Simulation summary

1. amorphous InGaZnO₄ quenched at 3 K/ps, Ga atom (with a share of the trapped electrons; neighbours O at 1.86, 1.98 and 2.09 Å; nearest metal Zn at 2.53 Å; 1.61 Å from the defect) at an O vacancy (charge 0; the missing O was bonded to 2 Ga and 1 Zn; nearest metals Zn at 1.4 Å, Ga at 1.6 Å, Ga at 2.6 Å, Ga at 3.2 Å and Zn at 3.5 Å): r²SCAN (remark: such values missed their lab check; a learned potential made the glass) ⁷¹Ga quadrupole coupling constant (C_Q) -29.3 MHz, ηQ 0.84
2. amorphous Ga₂O₃ (a-Ga₂O₃), Ga atom (bonded to 5 O; 3.35 Å from the defect) at interstitial H (charge +1; as a hydroxyl; nearest metals Ga at 2.4 Å, Ga at 2.6 Å, Ga at 2.6 Å, Ga at 3.1 Å and Ga at 3.4 Å): LAK on r²SCAN geometries (remark: such values missed their lab check; a learned potential made the glass; includes a lasting rearrangement of the glass) ⁷¹Ga quadrupole coupling constant (C_Q) -7.2 MHz
3. amorphous In-Ga-Zn-O (In:Ga:Zn = 1:1:2), Ga atom (bonded to 4 O; 3.58 Å from the defect) at an O vacancy (charge 0; the missing O was bonded to 1 In and 3 Zn; nearest metals In at 1.6 Å, Zn at 1.8 Å, Zn at 2.3 Å, Zn at 2.4 Å and Ga at 3.6 Å): r²SCAN (remark: such values missed their lab check; a learned potential made the glass) ⁷¹Ga quadrupole coupling constant (C_Q) -17.8 MHz, ηQ 0.77
4. amorphous In-Ga-Zn-O (In:Ga:Zn = 4:2:3), Ga atom (bonded to 5 O; 2.33 Å from the defect) at interstitial H (charge +1; as a hydroxyl; nearest metals Ga at 2.3 Å, Zn at 2.4 Å, Ga at 2.8 Å, In at 3.1 Å and Zn at 3.2 Å): LAK on r²SCAN geometries (remark: such values missed their lab check; a learned potential made the glass) ⁷¹Ga quadrupole coupling constant (C_Q) -14.3 MHz